| Compound | Space group | System | Method | Remark | Result | experiment |
|---|---|---|---|---|---|---|
| Cu2Al3 | No. 164 | -0.8% biaxial strain in the (0001) plane | r2SCAN meta-GGA | - | density of states within about 0.2 eV of the Fermi level 0.202 states/eV per atom; energy relative to the unstrained cell 1.705 meV/atom; mean in-plane stress, positive in tension -2.408 GPa | - |
| Mn4HgPb | P-6m2 | - | MACE-MPA-0 (machine-learned potential) | not the ground state | elastic constant C44 23.04 GPa | - |
| FeCoB | No. 46 | +1.5% biaxial strain in the (001) plane | DFT (PBEsol) | - | longest distance from Fe to its first shell of neighbours 2.679 Å; strain normal to the (001) plane -1.194 % | - |
| H | No. 64 | - | r2SCAN meta-GGA | - | calculated band gap 9.90 eV | H2 (solid, P63/mmc): band gap = 15.0 eV (solid molecular hydrogen) |
| Hf3Nb3CN5 | P4mm | - | rev-vdW-DF2 | - | volume 11.3 Å³/atom | - |
| CoAl | No. 25 | started as Pmm2 | r2SCAN meta-GGA | - | density of states within about 0.2 eV of the Fermi level 0.507 states/eV per atom; spin polarisation near the Fermi level -33.39 %; largest spin moment on one atom 1.673 μB | - |
| YAl3O6 | No. 146 | -3.6% uniaxial strain along [0001], other dimensions held | DFT-LDA | without LO-TO splitting | top optical phonon 800 cm-1 | - |
| SrAgMnAs2 | No. 119 | - | r2SCAN meta-GGA | - | density 5.978 g/cm³; mean distance to the nearest neighbour 2.768 Å; lattice constant a 4.202 Å; lattice constant c 12.59 Å; mean distance from the Ag site to its 4 nearest neighbours 2.617 Å | - |
| ordered GaSe0.5S0.5 | No. 187 | -1.5% biaxial strain in the (0001) plane, other dimensions held | PET-OMat-S+D3(BJ) (machine-learned potential) | - | energy relative to the unstrained cell 4.435 meV/atom; mean in-plane stress, positive in tension -2.129 GPa | - |
| ordered Cd0.5Zn0.5O | No. 123 | - | r²SCAN+rVV10 | - | density 7.373 g/cm³; mean distance to the nearest neighbour 2.096 Å; lattice constant a 3.929 Å; lattice constant c 3.060 Å; mean distance from the Cd site to its 4 nearest neighbours 2.490 Å | - |
| CdIn2Se4 | I-42m | at 3 GPa | PET-OMat-S (machine-learned potential) | - | volume 27.6 Å³/atom | - |
| ZnSiS3 | Cc | - | PBE0@PBE | - | calculated smallest direct gap 4.311 eV | - |